First-principles data

When RuCoAs$_2$ (P2$_1$/m, #11) is calculated with PET-OMat-S (machine-learned potential), the bulk modulus is 159 GPa. When Si$_7$C$_3$ (Cm, #8) is calculated with PET-OMAD-S (machine-learned potential), the bulk modulus is 132 GPa.